According to BEEF-vdW (Quantum ESPRESSO), O on a monolayer Ru skin over an Os interlayer on Ru(0001) has an O adsorption energy at 1/4 ML coverage of -2.61 eV and an adsorption-induced work-function shift ΔΦ at θ = 1/4 ML of 0.60 eV. At the PET-MAD (a learned potential) level, the oxygen hop along the Si(0)–Si(II)–O pathway (entry 30, Si–Si bond 2.39 Å, Si–O–Si angle 141°) at the interface between (001) silicon and SiO<sub>2</sub> (model A, strained by +3.0%) shows a total-energy change for the migration step of 5.09 eV and a migration barrier height ΔE<sub>m</sub> of 5.22 eV. According to RPA (VASP), oxygen chemisorbed on a one-atom-thick iridium overlayer on platinum on the (111) face of palladium has an O adsorption energy at 1/4 ML coverage of -1.85 eV. According to r2SCAN, a Σ11(113) grain boundary in Cu with O in hole 1, in a 3-fold cell has a ΔE<sub>seg</sub> per defect of -0.732 eV, a grain boundary excess energy of -0.0123 J m-2, an excess volume of 0.331 Å and an area-specific resistance of 0.3714 fΩ m². According to kinetic Monte Carlo on the mean of r²SCAN and BEEF-vdW, the oxygen adlayer formed by exposing Rh(111) to 1000 langmuirs of O<sub>2</sub> at 250 K has an atomic oxygen coverage Θ of 0.50 ML. At the PET-MAD (a learned potential, unrelaxed) level, Sb for Ge in plane 1 (site 2, with 1 Ti, 2 Ge and 2 Si as neighbours) at a contact of amorphous Ti0.62(Si,Ge)0.38 on Si0.5Ge0.5, sample 1 shows a segregation energy ΔE<sub>seg</sub> vs. bulk of -0.726 eV. According to PET-MAD (a learned potential, unrelaxed), Ga_Ge at the a-Ti<sub>0.33</sub>(Si,Ge)0.67/Si<sub>0.5</sub>Ge<sub>0.5</sub> interface (layer 2, site 4, neighbors: 1 Ti + 3 Ge + 1 Si, sample 4) has a segregation energy ΔE<sub>seg</sub> vs. bulk of -0.493 eV. At the OrbMol (a learned potential, on PBE0 structures) level, the insertion of GeH(OH) into H3Sn-Cl shows a well depth of the reactant complex of 38.85 kJ/mol, an insertion activation energy ΔE‡ of -2.06 kJ/mol and a ΔE<sub>r</sub> of -118.20 kJ/mol.